| Compound | Case | Method | Remark | ¹¹⁵In NQCC (C_Q) [MHz] |
|---|---|---|---|---|
| non-crystalline InGaZnO<sub>4</sub> formed by cooling at 3 kelvin per picosecond | In atom (bonded to 5 O at 2.08 to 2.19 Å), no defects, quench #2 | HSE06 on r2SCAN geometries | such values missed their lab check, which had only other elements; a learned potential made the glass | -146 |